When TiAgIn (space group F-43m) is calculated with r2SCAN meta-GGA, the incompressibility is 98 GPa.
We ran r2SCAN meta-GGA on Co3ZnSi2 (space group P4/mmm) and found that its density ρ is 7.66 g/cm^3, its signed distance to the hull of all other phases (positive above) is 22 meV per atom, its energy of cohesion is 4.48 eV atom⁻¹ and its DOS at the Fermi level is 0.30 per eV per atom.